Q: What does r2SCAN meta-GGA give for Tl3Ga9O2S13 (P-6) (remark: signs depend on the cell's orientation)?
A: The piezoelectric stress coefficient (e11) is -0.66 C/m² and the piezoelectric stress coefficient (e22) is -0.17 C/m².

Q: What does r²SCAN+rVV10 and r²SCAN give for Sn4Se3S (Pm) (remark: signs depend on the cell's orientation)?
A: The piezoelectric stress coefficient (e31) is -0.06 C/m², the piezoelectric stress coefficient (e32) is -0.03 C/m², the piezoelectric stress coefficient (e33) is 0.34 C/m² and the piezoelectric stress coefficient (e35) is 0.02 C/m².

Task: estimate the r2SCAN meta-GGA result for ScAl7N8 (Cm) (remark: signs depend on the cell's orientation).
Answer: piezoelectric stress coefficient (e11) 1.70 C/m², piezoelectric stress coefficient (e12) -0.62 C/m², piezoelectric stress coefficient (e13) -0.61 C/m², piezoelectric stress coefficient (e15) 0.01 C/m², piezoelectric stress coefficient (e24) 0.09 C/m² and piezoelectric stress coefficient (e26) -0.28 C/m²

Task: estimate the r²SCAN+rVV10 and r²SCAN result for BaSn3S4 (Pm) (remark: signs depend on the cell's orientation).
Answer: piezoelectric stress coefficient (e31) -0.29 C/m², piezoelectric stress coefficient (e32) 0.29 C/m², piezoelectric stress coefficient (e33) 0.22 C/m² and piezoelectric stress coefficient (e35) 0.13 C/m²

Task: estimate the r²SCAN and PBEsol+U result for La6MnSn2S14 (P3) (remark: signs depend on the cell's orientation).
Answer: piezoelectric stress coefficient (e11) -0.02 C/m², piezoelectric stress coefficient (e14) 0.00 C/m², piezoelectric stress coefficient (e15) -0.09 C/m², piezoelectric stress coefficient (e22) 0.02 C/m², piezoelectric stress coefficient (e31) -0.46 C/m² and piezoelectric stress coefficient (e33) 1.37 C/m²

Q: What does r2SCAN meta-GGA give for ZnHfN2 (I-42d) (remark: signs depend on the cell's orientation)?
A: The piezoelectric stress coefficient (e14) is 0.11 C/m² and the piezoelectric stress coefficient (e36) is -0.07 C/m².

Q: What does r²SCAN+rVV10 and r²SCAN give for AgC2N3 (P3_121) (remark: signs depend on the cell's orientation)?
A: The piezoelectric stress coefficient (e11) is -0.03 C/m² and the piezoelectric stress coefficient (e14) is -0.02 C/m².

Q: What does r2SCAN meta-GGA give for Ba2Ga2SiO7 (P2_1) (remark: signs depend on the cell's orientation)?
A: The piezoelectric stress coefficient (e34) is -0.02 C/m² and the piezoelectric stress coefficient (e36) is 0.15 C/m².

Q: What does r²SCAN+U+rVV10 and HSE06 give for γ-FeO(OH) (Cmc2_1) (remark: signs depend on the cell's orientation)?
A: The piezoelectric stress coefficient (e15) is 0.04 C/m², the piezoelectric stress coefficient (e24) is 0.77 C/m², the piezoelectric stress coefficient (e31) is 0.30 C/m², the piezoelectric stress coefficient (e32) is 0.69 C/m² and the piezoelectric stress coefficient (e33) is 0.58 C/m².

Task: estimate the r2SCAN meta-GGA result for Ag2AlBO4 (I-4) (remark: signs depend on the cell's orientation).
Answer: piezoelectric stress coefficient (e14) 0.27 C/m², piezoelectric stress coefficient (e15) -0.31 C/m², piezoelectric stress coefficient (e31) -0.60 C/m² and piezoelectric stress coefficient (e36) 0.02 C/m²

Task: estimate the r²SCAN+U and HSE06 result for MnAl2TiO6 (R3) (remark: signs depend on the cell's orientation).
Answer: piezoelectric stress coefficient (e11) -0.67 C/m², piezoelectric stress coefficient (e14) 0.31 C/m², piezoelectric stress coefficient (e15) -0.18 C/m², piezoelectric stress coefficient (e22) -0.09 C/m², piezoelectric stress coefficient (e31) 0.26 C/m² and piezoelectric stress coefficient (e33) 1.11 C/m²

Q: What does r²SCAN+rVV10 and r²SCAN give for CsC4O3SF9 (P21) (remark: signs depend on the cell's orientation)?
A: The piezoelectric stress coefficient (e14) is -0.01 C/m², the piezoelectric stress coefficient (e16) is 0.00 C/m², the piezoelectric stress coefficient (e21) is -0.02 C/m², the piezoelectric stress coefficient (e22) is -0.01 C/m², the piezoelectric stress coefficient (e23) is 0.03 C/m² and the piezoelectric stress coefficient (e25) is 0.01 C/m².

Q: What does r2SCAN meta-GGA give for Al11O15N (P1) (remark: signs depend on the cell's orientation)?
A: The piezoelectric stress coefficient (e31) is -0.04 C/m², the piezoelectric stress coefficient (e32) is -0.06 C/m², the piezoelectric stress coefficient (e33) is 0.16 C/m², the piezoelectric stress coefficient (e34) is -0.02 C/m², the piezoelectric stress coefficient (e35) is 0.05 C/m² and the piezoelectric stress coefficient (e36) is -0.02 C/m².

Task: estimate the r2SCAN meta-GGA result for CuInGeS4 (I-4) (remark: signs depend on the cell's orientation).
Answer: piezoelectric stress coefficient (e14) 0.12 C/m², piezoelectric stress coefficient (e15) 0.12 C/m², piezoelectric stress coefficient (e31) 0.14 C/m² and piezoelectric stress coefficient (e36) 0.31 C/m²

Task: estimate the r2SCAN meta-GGA result for Pb2TiO(SeO3)2ClF (P2_1) (remark: signs depend on the cell's orientation).
Answer: piezoelectric stress coefficient (e34) -0.06 C/m² and piezoelectric stress coefficient (e36) 0.00 C/m²

Q: What does r2SCAN meta-GGA give for Sc2VO4(AsO4) (I-4m2) (remark: signs depend on the cell's orientation)?
A: The piezoelectric stress coefficient (e15) is -0.13 C/m² and the piezoelectric stress coefficient (e31) is 0.34 C/m².